DFT results

Crystal & Symmetry & System & Method & Remark & Net magnetic moment [μB/atom] & experiment \\
\hline
Cl$_{6}$FeV & - & two-dimensional crystal & DFT-PBEsol & - & 0.4 & - \\
Ni$_{2}$PdPt$_{2}$ & Imm2 & - & DFT-PBE & - & 0.5 & - \\
GaS$_{2}$Se$_{2}$V & P2/m & - & DFT (LDA) & - & 0.0 & - \\
MnS2 & Pa-3 & - & RPBE & - & 0.3 & - \\
bismuth chromite & R32 & -2% uniaxial deformation along [0001] & DFT-PBEsol & - & 0.6 & unstrained BiCrO3 (C2/c): saturation moment per atom 0.01 μB (in a saturating field, approximate weak net moment of antiferromagnet, below 120 K) \\
Sr2SnFeO6 & Fm-3m & - & LAK & - & 0.4 & - \\
Cl$_{6}$IrNi & C2 & -4.5% uniaxial deformation along [100] & PBE+D3(BJ) & - & 0.1 & - \\
S$_{2}$Se$_{2}$VW & P3m1 & - & DFT (r2SCAN) & - & 0.2 & - \\
AlFeLa$_{2}$O$_{6}$ & P4/mmm & at a pressure of 5 GPa & DFT-PBEsol & doubtful & 0.2 & - \\
Ag$_{3}$Ir$_{2}$LiO$_{6}$ & C2/m & - & hybrid DFT (HSE06) & - & 0.2 & - \\
TiTaO4 & Cmc21 & - & DFT (r2SCAN) & - & 0.2 & - \\
PtTe$_{4}$V & C2/m & - & vdW-DF2 & - & 0.3 & - \\
Fe$_{2}$Hf & Fd$\bar{3}$m & - & DFT-PBEsol & - & 1.0 & saturation moment per atom 0.973 μB (MgCu2 type) \\
Ba$_{2}$IrO$_{6}$Sr & Fm$\bar{3}$m & uniaxially strained by -3% along [001], zero transverse strain & DFT-PBEsol & not the ground state; doubtful & 0.0 & - \\
SSeV & P$\bar{6}$m2 & in the unit cell of MoSeS & PBE+D3(BJ) & - & 0.3 & - \\
FeMnNiO$_{4}$ & Imma & - & DFT (LDA) & - & 0.1 & - \\
Ti2Pb3C3Sn2 & P3m1 & - & DFT-PBE & - & 0.2 & - \\
ZnNi3O4 & R-3m & +2% biaxial strain in the (0001) plane, other dimensions held & mBJ & - & 0.0 & - \\
LaNi$_{2}$ & Fd$\bar{3}$m & in the unit cell of ZrNi$_{2}$ & PW91 & - & 0.0 & - \\
NbO$_{4}$Ru & Cmmm & biaxially strained by +0.8% in the (100) plane & DFT-PBE & - & 0.0 & - \\
Br$_{3}$Cl$_{3}$CoCr & R3 & - & rev-vdW-DF2 & - & 0.4 & - \\
iron distannide & Fmmm & +2% uniaxial deformation along [001] & DFT (r2SCAN) & - & 0.0 & - \\
Co$_{4}$TiW & F$\bar{4}$3m & biaxially strained by +2.25% in the (111) plane & DFT-PBE & - & 0.3 & - \\
Cu$_{2}$Ni$_{2}$Ru & I4/mmm & - & DFT-PBE & - & 0.2 & - \\